Relaxed structures from a DFT study of a free-standing 0.85 nm diameter [2-1-10] nanowire of Al3Ir (P63/mmc); 16 atoms per repeat

They can include metastable forms, forms that only their symmetry keeps from distorting, and reference structures, such as a clean host or a free molecule. Many lattices were held, and may come from another functional.

A wire (12 Al and 4 Ir atoms), relaxed in PBEsol:
16
Lattice="4.2693 0 0 0 19.7 0 0 -9.85 17.0607" pbc="T F F"
Al 2.135 5.422 5.426
Al 0 6.776 6.122
Al 2.135 3.025 6.511
Ir 0 4.331 6.58
Ir 2.135 7.764 6.929
Al 0 2.031 7.671
Al 0 8.619 7.929
Al 2.135 5.53 7.981
Al 2.135 1.231 9.132
Al 0 4.319 9.08
Al 2.135 7.819 9.39
Ir 0 2.086 10.132
Ir 2.135 5.519 10.481
Al 0 6.825 10.55
Al 2.135 3.074 10.938
Al 0 4.428 11.635

A wire (12 Al and 4 Ir atoms), relaxed in r2SCAN:
16
Lattice="4.2693 0 0 0 19.7 0 0 -9.85 17.0607" pbc="T F F"
Al 2.135 5.426 5.444
Al 0 6.772 6.12
Al 2.135 3.018 6.512
Ir 0 4.328 6.586
Ir 2.135 7.771 6.923
Al 0 2.036 7.675
Al 0 8.612 7.935
Al 2.135 5.538 7.979
Al 2.135 1.238 9.126
Al 0 4.312 9.081
Al 2.135 7.814 9.386
Ir 0 2.079 10.137
Ir 2.135 5.522 10.475
Al 0 6.832 10.549
Al 2.135 3.078 10.941
Al 0 4.424 11.617
